First-principles data

Task: estimate the MACE-MPA-0 (machine-learned potential) result for W2HfN (P4/nmm).
Answer: lowest q = 0 optical phonon frequency ν_opt (minus sign if imaginary) 72.58 1/cm